{"compound": "thermal atomic layer deposition of ruthenium on the Ru(0001) surface using Ru(acac)2(CO)2 followed by O2 and then H2", "system": "doses: 10 Pa for 2 s then 100 Pa for 10 s then 100 Pa for 10 s, with 5 s purges, acac: acetylacetonate", "method": "a mean-field microkinetic model on r2SCAN+rVV10//rev-vdW-DF2 (worse than guessing on published processes)", "remark": "this model missed its lab check; the model has no sink for the precursor's carbon, so any that stays limits growth", "low-temperature edge of the ALD window for temperatures scanned from 50 to 400 °C [°C]": 150}
{"compound": "thermal ALD of Rh on Rh(111) from [RhCl(CO)2]2, then O2, then NH3", "system": "doses: 10 Pa for 2 s then 100 Pa for 10 s then 100 Pa for 10 s, with 5 s purges", "method": "a mean-field microkinetic model on rev-vdW-DF2 (worse than guessing on published processes)", "remark": "this model missed its lab check; depends on steps whose barriers are unknown; the model has no sink for the precursor's carbon, so any that stays limits growth; the film may be impure; by-products leave only because the model's crowding weakens their binding; near this end, growth may be false, as it's under a layer whose volatility is assumed", "low-temperature edge of the ALD window for temperatures scanned from 50 to 400 °C [°C]": 200}